Compound  Space group  System  Theory  Remark  Result
cubic IrAl  Pm-3m  unsupported (111) film with a thickness of 0.43 nm, made, 5 atomic layers thick, Al-terminated top and bottom, current in the [1-21] direction at 300 K  r2SCAN  not checked against measurements  ballistic Landauer conductance per width 3.57 G₀/nm; ballistic conductance per unit cross-sectional area 0.640 ×10¹⁵ S/m²; conductance per unit cross section relative to bulk in the ballistic limit 2.07; ratio of electrical conductivity to that of the bulk for a common constant relaxation time 1.06
CuAl2  I4/mcm  free-standing 1.1 nm thick (100) film, 11 atomic layers, both faces Al-terminated and cut 1.09 Å above the next Al layer, with 3.5 H atoms/nm² adsorbed in an ordered layer on the top face, 300 K, current along [001]  RPBE on rescaled r2SCAN geometries  not checked against measurements; partly reconstructed from the ideal cut  ballistic Landauer conductance per unit width at μ − E_F = -0.2 eV 12.0 G₀/nm; ballistic Landauer conductance per unit width at μ − E_F = -0.1 eV 12.3 G₀/nm; ballistic Landauer conductance per unit width at μ − E_F = +0.1 eV 10.8 G₀/nm; ballistic Landauer conductance per unit width at μ − E_F = +0.2 eV 10.1 G₀/nm
cubic ScAl  Pm-3m  unsupported (111) film with a thickness of 1.85 nm, made, 19 atomic layers thick, Al-terminated top and bottom, current in the [1-21] direction at 300 K  PBEsol on rescaled r2SCAN geometries  not checked against measurements  ballistic Landauer conductance per width 5.66 G₀/nm; ballistic conductance per unit cross-sectional area 0.239 ×10¹⁵ S/m²; conductance per unit cross section relative to bulk in the ballistic limit 0.633; ratio of electrical conductivity to that of the bulk for a common constant relaxation time 0.337
cubic OsAl  Pm-3m  unsupported (111) film with a thickness of 3.03 nm, made, 35 atomic layers thick, Al-terminated top and bottom, current in the [10-1] direction at 300 K  PBEsol on rescaled r2SCAN geometries  not checked against measurements  ballistic Landauer conductance per width 34.7 G₀/nm; ballistic conductance per unit cross-sectional area 0.888 ×10¹⁵ S/m²; conductance per unit cross section relative to bulk in the ballistic limit 0.648; ratio of electrical conductivity to that of the bulk for a common constant relaxation time 0.398
hexagonal tantalum disilicide  P6222  unsupported (0001) film with a thickness of 0.22 nm, made, conduction along [11-20] at 300 K, thickness of 1 atomic plane  PBEsol on rescaled r2SCAN geometries  not checked against measurements; the relaxation wasn't fully converged  ballistic Landauer conductance per width 6.09 G₀/nm; ballistic conductance per unit cross-sectional area 2.16 ×10¹⁵ S/m²; conductance per unit cross section relative to bulk in the ballistic limit 5.79; ratio of electrical conductivity to that of the bulk for a common constant relaxation time 9.69; percentage of ballistic conductance carried by majority-spin electrons 54 %
Al3Hf  I4/mmm  free-standing 2.35 nm thick (112) film, D022 structure, 10 atomic layers, 300 K, current along [1-10]  PBEsol on rescaled r2SCAN geometries  not checked against measurements  ballistic Landauer conductance per width 9.06 G₀/nm; ballistic conductance per unit cross-sectional area 0.299 ×10¹⁵ S/m²; conductance per unit cross section relative to bulk in the ballistic limit 0.647; ratio of electrical conductivity to that of the bulk for a common constant relaxation time 0.368
TaN  Fm-3m  free-standing 2.2 nm thick (100) film, 10 atomic layers, 300 K, current along [011]  PBEsol on rescaled r2SCAN geometries  not checked against measurements  ballistic Landauer conductance per width 32.7 G₀/nm; ballistic conductance per unit cross-sectional area 1.16 ×10¹⁵ S/m²; conductance per unit cross section relative to bulk in the ballistic limit 0.695; ratio of electrical conductivity to that of the bulk for a common constant relaxation time 0.520
TiSi2  Fddd  free-standing 3.09 nm thick (010) film, with a the shortest axis and c the longest, 45 atomic layers, both faces Si-terminated and cut 0.72 Å above the next Ti layer, 300 K, current along [100]  RPBE on rescaled r2SCAN geometries  not checked against measurements  ballistic Landauer conductance per unit width at μ − E_F = -0.2 eV 26.4 G₀/nm; ballistic Landauer conductance per unit width at μ − E_F = -0.1 eV 25.7 G₀/nm; ballistic Landauer conductance per unit width at μ − E_F = +0.1 eV 21.3 G₀/nm; ballistic Landauer conductance per unit width at μ − E_F = +0.2 eV 18.7 G₀/nm
cubic gold  Fm-3m  unsupported (111) film with a thickness of 0.71 nm, made, thickness: 3 atomic layers, top-side adsorbate: ordered F at 6.8 atoms/nm², temperature: 300 K, transport direction: [1-21]  PBEsol + non-self-consistent spin-orbit coupling on rescaled r2SCAN geometries  not checked against measurements  ballistic Landauer conductance per width 6.77 G₀/nm; ballistic conductance per unit cross-sectional area 0.742 ×10¹⁵ S/m²; conductance per unit cross section relative to bulk in the ballistic limit 0.840; ratio of electrical conductivity to that of the bulk for a common constant relaxation time 0.684; G_bal/G_bal,clean along the same crystal direction 0.807
cubic PtAl  P213  unsupported (100) film with a thickness of 0.73 nm, made, ordered adsorption of 4.2 H atoms per nm² on the upper surface of a film 6 atomic layers thick, both surfaces ending in Al/Pt and cut 0.92 Å above the next Al/Pt layer, current flow at 300 K along the in-plane <100> direction that conducts better  PBEsol + non-self-consistent spin-orbit coupling on rescaled r2SCAN geometries  not checked against measurements  ballistic Landauer conductance per width 2.95 G₀/nm; ballistic conductance per unit cross-sectional area 0.313 ×10¹⁵ S/m²; conductance per unit cross section relative to bulk in the ballistic limit 1.58; ratio of electrical conductivity to that of the bulk for a common constant relaxation time 1.51; G_bal/G_bal,clean along the same crystal direction 0.700
trigonal ditantalum nitride  P-3m1  unsupported (0001) film with a thickness of 0.49 nm, made, 3 atomic planes, Ta termination top and bottom, bulk-truncated d_12(Ta–N) = 1.26 Å, 300 K, I ∥ [11-20]  PBEsol + non-self-consistent spin-orbit coupling on rescaled r2SCAN geometries  not checked against measurements  ballistic Landauer conductance per width 5.43 G₀/nm; ballistic conductance per unit cross-sectional area 0.864 ×10¹⁵ S/m²; conductance per unit cross section relative to bulk in the ballistic limit 1.32; ratio of electrical conductivity to that of the bulk for a common constant relaxation time 1.27
tetragonal molybdenum disilicide  I4/mmm  unsupported (101) film with a thickness of 0.59 nm, made, 6 atomic planes, both sides ending in Si 0.99 Å above the adjacent Mo plane as cut, ordered N overlayer adsorbed on the upper side at 7.4 atoms nm⁻², current in the [1-1-1] direction at 300 K  RPBE on rescaled r2SCAN geometries  not checked against measurements; partly reconstructed from the ideal cut; functionals differ widely on its moments  ballistic Landauer conductance per width 3.47 G₀/nm; ballistic conductance per unit cross-sectional area 0.450 ×10¹⁵ S/m²; conductance per unit cross section relative to bulk in the ballistic limit 3.10; ratio of electrical conductivity to that of the bulk for a common constant relaxation time 1.59; G_bal/G_bal,clean along the same crystal direction 0.757
Ti  P63/mmc  free-standing 0.7 nm thick (0001) film, 3 atomic layers, 300 K, current along [1-100]  PBEsol on rescaled r2SCAN geometries  not checked against measurements; functionals differ widely on its moments  ballistic Landauer conductance per width 10.1 G₀/nm; ballistic conductance per unit cross-sectional area 1.13 ×10¹⁵ S/m²; conductance per unit cross section relative to bulk in the ballistic limit 1.80; ratio of electrical conductivity to that of the bulk for a common constant relaxation time 1.61; percentage of ballistic conductance carried by majority-spin electrons 44 %
Pt2Al3  P-3m1  free-standing 1.48 nm thick (01-12) film, 21 atomic layers, 300 K, current along [01-1-1]  PBEsol + non-self-consistent spin-orbit coupling on rescaled r2SCAN geometries  not checked against measurements  ballistic Landauer conductance per width 4.46 G₀/nm; ballistic conductance per unit cross-sectional area 0.234 ×10¹⁵ S/m²; conductance per unit cross section relative to bulk in the ballistic limit 0.548; ratio of electrical conductivity to that of the bulk for a common constant relaxation time 0.224
PtAl2  Fm-3m  free-standing 1.67 nm thick (100) film, 11 atomic layers, both faces Al-terminated, 300 K, current along [011]  PBEsol + non-self-consistent spin-orbit coupling on rescaled r2SCAN geometries  not checked against measurements  ballistic Landauer conductance per width 14.6 G₀/nm; ballistic conductance per unit cross-sectional area 0.676 ×10¹⁵ S/m²; conductance per unit cross section relative to bulk in the ballistic limit 0.789; ratio of electrical conductivity to that of the bulk for a common constant relaxation time 0.657
Re  P63/mmc  free-standing 0.67 nm thick (0001) film, 3 atomic layers, 300 K, current along [11-20]  PBEsol + non-self-consistent spin-orbit coupling on rescaled r2SCAN geometries  not checked against measurements  ballistic Landauer conductance per unit width at μ − E_F = -0.2 eV 13.1 G₀/nm; ballistic Landauer conductance per unit width at μ − E_F = -0.1 eV 14.1 G₀/nm; ballistic Landauer conductance per unit width at μ − E_F = +0.1 eV 14.0 G₀/nm; ballistic Landauer conductance per unit width at μ − E_F = +0.2 eV 12.9 G₀/nm
hexagonal molybdenum phosphide  P-6m2  unsupported (11-20) film with a thickness of 1.13 nm, made, thickness: 7 atomic layers, top-side adsorbate: ordered O at 5.6 atoms/nm², temperature: 300 K, transport direction: [1-100]  r2SCAN  not checked against measurements; magnetic here, unlike the bulk, perhaps spuriously; functionals differ widely on its moments  ballistic Landauer conductance per width 4.08 G₀/nm; ballistic conductance per unit cross-sectional area 0.279 ×10¹⁵ S/m²; conductance per unit cross section relative to bulk in the ballistic limit 0.471; ratio of electrical conductivity to that of the bulk for a common constant relaxation time 0.250; percentage of ballistic conductance carried by majority-spin electrons 51 %; G_bal/G_bal,clean along the same crystal direction 0.938
tetragonal Os2Al3  I4/mmm  unsupported (110) film with a thickness of 2.2 nm, made, 10 atomic layers thick, [1-1-1] transport direction, T = 300 K  PBEsol on rescaled r2SCAN geometries  not checked against measurements  ballistic Landauer conductance per width 8.96 G₀/nm; ballistic conductance per unit cross-sectional area 0.316 ×10¹⁵ S/m²; conductance per unit cross section relative to bulk in the ballistic limit 1.02; ratio of electrical conductivity to that of the bulk for a common constant relaxation time 0.667
tetragonal diplatinum silicide  I4/mmm  unsupported (101) film with a thickness of 1.65 nm, made, 15 atomic planes, Pt termination top and bottom, bulk-truncated d_12(Pt–Si) = 0.82 Å, 300 K, I ∥ [1-1-1]  RPBE on rescaled r2SCAN geometries  not checked against measurements  ballistic Landauer conductance per unit width at μ − E_F = -0.2 eV 10.6 G₀/nm; ballistic Landauer conductance per unit width at μ − E_F = -0.1 eV 10.9 G₀/nm; ballistic Landauer conductance per unit width at μ − E_F = +0.1 eV 10.7 G₀/nm; ballistic Landauer conductance per unit width at μ − E_F = +0.2 eV 10.5 G₀/nm
cubic scandium trialuminide  Pm-3m  unsupported (110) film with a thickness of 1.3 nm, made, thickness 9 atomic layers, two Al-terminated surfaces, plus an ordered top-side N adlayer, areal density 4.2 at./nm², T = 300 K, I ∥ [1-10]  RPBE on rescaled r2SCAN geometries  not checked against measurements  ballistic Landauer conductance per width 5.12 G₀/nm; ballistic conductance per unit cross-sectional area 0.302 ×10¹⁵ S/m²; conductance per unit cross section relative to bulk in the ballistic limit 0.537; ratio of electrical conductivity to that of the bulk for a common constant relaxation time 0.250; G_bal/G_bal,clean along the same crystal direction 0.706
tetragonal Ru2Al3  I4/mmm  unsupported (110) film with a thickness of 0.65 nm, made, 3 atomic layers thick, [1-1-1] transport direction, T = 300 K  RPBE on rescaled r2SCAN geometries  not checked against measurements  ballistic Landauer conductance per unit width at μ − E_F = -0.2 eV 3.89 G₀/nm; ballistic Landauer conductance per unit width at μ − E_F = -0.1 eV 4.33 G₀/nm; ballistic Landauer conductance per unit width at μ − E_F = +0.1 eV 4.31 G₀/nm; ballistic Landauer conductance per unit width at μ − E_F = +0.2 eV 4.31 G₀/nm
cubic purple plague  Fm-3m  unsupported (110) film with a thickness of 0.42 nm, made, 2 atomic layers thick, [001] transport direction, T = 300 K  PBEsol + non-self-consistent spin-orbit coupling on rescaled r2SCAN geometries  not checked against measurements  ballistic Landauer conductance per width 3.46 G₀/nm; ballistic conductance per unit cross-sectional area 0.632 ×10¹⁵ S/m²; conductance per unit cross section relative to bulk in the ballistic limit 0.956; ratio of electrical conductivity to that of the bulk for a common constant relaxation time 0.720
tetragonal ditantalum silicide  I4/mcm  unsupported (100) film with a thickness of 0.72 nm, made, 7 atomic layers thick, Si-terminated top and bottom, current in the [010] direction at 300 K  PBEsol on rescaled r2SCAN geometries  not checked against measurements  ballistic Landauer conductance per unit width at μ − E_F = -0.2 eV 3.96 G₀/nm; ballistic Landauer conductance per unit width at μ − E_F = -0.1 eV 4.42 G₀/nm; ballistic Landauer conductance per unit width at μ − E_F = +0.1 eV 4.23 G₀/nm; ballistic Landauer conductance per unit width at μ − E_F = +0.2 eV 3.56 G₀/nm
cubic Al2Sc  Fd-3m  unsupported (111) film with a thickness of 1.96 nm, made, 17 atomic planes, Al termination top and bottom, bulk-truncated d_12(Al–Sc) = 1.64 Å, 300 K, I ∥ [10-1]  RPBE on rescaled r2SCAN geometries  not checked against measurements  ballistic Landauer conductance per unit width at μ − E_F = -0.2 eV 13.6 G₀/nm; ballistic Landauer conductance per unit width at μ − E_F = -0.1 eV 12.3 G₀/nm; ballistic Landauer conductance per unit width at μ − E_F = +0.1 eV 9.23 G₀/nm; ballistic Landauer conductance per unit width at μ − E_F = +0.2 eV 8.67 G₀/nm
cubic platinum  Fm-3m  unsupported (111) film with a thickness of 0.68 nm, made, thickness: 3 atomic layers, top-side adsorbate: ordered O at 7.5 atoms/nm², temperature: 300 K, transport direction: [10-1]  r2SCAN on rescaled PBEsol geometries  not checked against measurements  ballistic Landauer conductance per unit width at μ − E_F = -0.2 eV 9.59 G₀/nm; ballistic Landauer conductance per unit width at μ − E_F = -0.1 eV 8.20 G₀/nm; ballistic Landauer conductance per unit width at μ − E_F = +0.1 eV 9.30 G₀/nm; ballistic Landauer conductance per unit width at μ − E_F = +0.2 eV 9.13 G₀/nm
hexagonal niobium disilicide  P6222  unsupported (10-10) film with a thickness of 0.79 nm, made, 11 atomic layers, symmetric Si termination, as-cut d_12 = 0.66 Å to the subsurface Si layer, T = 300 K, I ∥ [0001]  r2SCAN  not checked against measurements  ballistic Landauer conductance per unit width at μ − E_F = -0.2 eV 4.56 G₀/nm; ballistic Landauer conductance per unit width at μ − E_F = -0.1 eV 2.78 G₀/nm; ballistic Landauer conductance per unit width at μ − E_F = +0.1 eV 3.47 G₀/nm; ballistic Landauer conductance per unit width at μ − E_F = +0.2 eV 3.40 G₀/nm
cubic osmium monosilicide  Pm-3m  unsupported (110) film with a thickness of 0.42 nm, made, 2 atomic layers thick, [1-10] transport direction, T = 300 K  r2SCAN  not checked against measurements  ballistic Landauer conductance per width 6.56 G₀/nm; ballistic conductance per unit cross-sectional area 1.22 ×10¹⁵ S/m²; conductance per unit cross section relative to bulk in the ballistic limit 2.68; ratio of electrical conductivity to that of the bulk for a common constant relaxation time 1.27
cubic cobalt monosilicide  P213  unsupported (111) film with a thickness of 0.76 nm, made, 12 atomic layers, inequivalent faces, top face Co-terminated and cut 0.71 Å above the next Si layer, ordered N overlayer of 3 atoms/nm² on the top face, T = 300 K, transport along [1-21]  PBEsol on rescaled r2SCAN geometries  not checked against measurements; functionals differ widely on its moments  ballistic Landauer conductance per unit width at μ − E_F = -0.2 eV 2.47 G₀/nm; ballistic Landauer conductance per unit width at μ − E_F = -0.1 eV 2.60 G₀/nm; ballistic Landauer conductance per unit width at μ − E_F = +0.1 eV 2.39 G₀/nm; ballistic Landauer conductance per unit width at μ − E_F = +0.2 eV 2.07 G₀/nm
tetragonal tungsten disilicide  I4/mmm  unsupported (110) film with a thickness of 1.14 nm, made, thickness: 5 atomic layers, top-side adsorbate: ordered Cl at 5.6 atoms/nm², temperature: 300 K, transport direction: [1-1-1]  PBEsol on rescaled r2SCAN geometries  not checked against measurements  ballistic Landauer conductance per unit width at μ − E_F = -0.2 eV 6.19 G₀/nm; ballistic Landauer conductance per unit width at μ − E_F = -0.1 eV 7.05 G₀/nm; ballistic Landauer conductance per unit width at μ − E_F = +0.1 eV 6.21 G₀/nm; ballistic Landauer conductance per unit width at μ − E_F = +0.2 eV 5.63 G₀/nm
hexagonal Al3Ir  P63/mmc  unsupported (11-20) film with a thickness of 0.21 nm, made, conduction along [0001] at 300 K, thickness of 1 atomic plane  r2SCAN  not checked against measurements; partly reconstructed from the ideal cut  ballistic Landauer conductance per width 2.17 G₀/nm; ballistic conductance per unit cross-sectional area 0.786 ×10¹⁵ S/m²; conductance per unit cross section relative to bulk in the ballistic limit 2.36; ratio of electrical conductivity to that of the bulk for a common constant relaxation time 2.08
hexagonal tungsten carbide  P-6m2  unsupported (0001) film with a thickness of 1.28 nm, made, thickness 9 atomic layers, two W-terminated surfaces, plus an ordered top-side F adlayer, areal density 6.8 at./nm², T = 300 K, I ∥ [11-20]  PBEsol on rescaled r2SCAN geometries  not checked against measurements  ballistic Landauer conductance per width 6.03 G₀/nm; ballistic conductance per unit cross-sectional area 0.367 ×10¹⁵ S/m²; conductance per unit cross section relative to bulk in the ballistic limit 1.21; ratio of electrical conductivity to that of the bulk for a common constant relaxation time 1.08; G_bal/G_bal,clean along the same crystal direction 0.862
hexagonal osmium  P63/mmc  unsupported (0001) film with a thickness of 1.08 nm, made, thickness: 5 atomic layers, top-side adsorbate: ordered O at 7.7 atoms/nm², temperature: 300 K, transport direction: [1-100]  PBEsol + non-self-consistent spin-orbit coupling on rescaled r2SCAN geometries  not checked against measurements  ballistic Landauer conductance per width 16.2 G₀/nm; ballistic conductance per unit cross-sectional area 1.17 ×10¹⁵ S/m²; conductance per unit cross section relative to bulk in the ballistic limit 1.07; ratio of electrical conductivity to that of the bulk for a common constant relaxation time 0.736; G_bal/G_bal,clean along the same crystal direction 0.773